DFT results

1. InGaZnO4 (amorphous, low density, 4.75 g/cm³), O atom (bonded to 2 Ga and 1 Zn; 3.13 Å from the defect) at an O vacancy (charge 0; the missing O was bonded to 2 In and 1 Ga; nearest metals Ga at 1.9 Å, In at 1.9 Å, In at 2.4 Å, Zn at 3.3 Å and Zn at 3.4 Å): HSE06 on r²SCAN geometries (remark: such values missed their lab check; a learned potential made the glass; the structure isn't a minimum in HSE06) ¹⁷O NMR quadrupolar coupling parameter C_Q 5.93 MHz